| Crystal | Theory | Remark | ΔG of adsorption at 200 °C and a pressure of 10 Pa, harmonic adsorbate model [eV] | ΔG of adsorption at 300 °C and a pressure of 10 Pa, harmonic adsorbate model [eV] | ΔG of adsorption at 400 °C and a pressure of 10 Pa, harmonic adsorbate model [eV] |
|---|---|---|---|---|---|
| BH2Br* on Mo(110) | RPBE//rev-vdW-DF2 | the same calculation in rev-vdW-DF2 missed its lab check on binding energies; some starts fell apart, so it may be short-lived | -0.88 | -0.62 | -0.36 |